Calculations on InBr₃ in P3̄, trigonal with r²SCAN yield a formation energy ΔEcp relative to the most competing phases of 29 meV per atom.

Calculations on FeNiSi₄ in I4₁/amd, tetragonal with r²SCAN yield a frequency increase Δω of the highest Raman mode on a linear contraction of 1% of 24.8 cm⁻¹.